crystal	space group	system	functional	remark	result
w-aluminum nitride	-	silicon on the aluminum site adjacent to germanium on the aluminum site (Si(Al)–Ge(Al)), charge 0, atom: Ge with 3 N at 2.00 to 2.02 Å, part of the defect	PBEsol ΔSCF on r²SCAN geometries	such values missed their lab check	Ge 2p XPS chemical shift vs. Ge on the Al site (q = +1) -2.10 eV
3/4-ML F-covered GaN(0001) (ML = one F per top Ga)	-	ligand transfer F* + SiCl4 → Cl* + SiFCl3, which hands Cl to a top Ga atom (originally bonded to 3 N and 3 F), 1.40 nm² slab cell	r²SCAN+rVV10	the polar slab has an unscreened field	change in zero-point energy on adsorption, before reaction 0 eV
potassium tantalate	Pm-3m	cubic perovskite structure, stretched along [110] with the remaining stresses relaxed to zero	r2SCAN	run without spin, though a magnetic state lies lower at the highest stress; past the first instability in r2SCAN	transverse strain perpendicular to the loading direction and to [001] at 1% tensile strain -0.4 %; transverse strain perpendicular to the loading direction and to [001] at 2.5% tensile strain -1.0 %; transverse strain perpendicular to the loading direction and to [001] at 5% tensile strain -1.9 %; transverse strain perpendicular to the loading direction and to [001] at 7.5% tensile strain -2.7 %; transverse strain perpendicular to the loading direction and to [001] at 10% tensile strain -3.3 %; transverse strain perpendicular to the loading direction and to [001] at 12.5% tensile strain -3.8 %
gallium zinc oxide (amorphous, 1 Ga per 2 Zn)	-	O atom (bonded to 3 Zn; 3.95 Å from the defect) at an O vacancy (charge +2; the missing O was bonded to 1 Ga and 2 Zn; nearest metals Zn at 2.4 Å, Ga at 2.4 Å, Zn at 3.0 Å, Zn at 3.2 Å and Zn at 3.5 Å)	r2SCAN	such values missed their lab check; a learned potential made the glass	nuclear quadrupole coupling constant C_Q of ¹⁷O 4.41 MHz; electric-field-gradient (EFG) asymmetry η 0.08
H2O adsorbed on Rh(111) precovered with 2.5 Me-amd per nm²	-	1.57 nm² cell, Me-amd: N,N'-dimethylacetamidinate	rev-vdW-DF2	-	maximum O–H bond distance in the adsorbate 0.99 Å
electron-induced ion-pair dissociation of gaseous Co(CO)3(NO) into CO⁺ and Co(CO)2(NO)⁻	-	-	CCSD(T)//ωB97X-D3(BJ)	not checked against measurements; some of this molecule's thresholds have a large triples correction	thermodynamic threshold (T = 0 K) 13.91 eV
sapphire (alumina)	-	nitrogen on the oxygen site adjacent to magnesium on the aluminum site (N(O)–Mg(Al)), charge -1, spin 1/2, about C1 symmetry, nucleus: Al with 5 O at 1.88 to 1.97 Å and 1 N at 1.96 Å, 1.96 Å from the atom with the most spin	DD-PBE0 on HSE06 geometries	the isotropic part lacks core polarization	isotropic hyperfine parameter a for ²⁷Al -14.9 MHz; ²⁷Al dipolar hyperfine coupling b (A∥ = a_iso + 2b) 1.58 MHz
4H-silicon carbide	P63mc	nitrogen interstitial defect adjacent to chlorine on the carbon site (N(i)–Cl(C)), energetically preferred configuration in each charge state	HSE06	its two charges lie on unlike sites or axes; not checked against measurements	defect level E(0/-1) − Ev, (001) biaxial strain of +2% 2.394 eV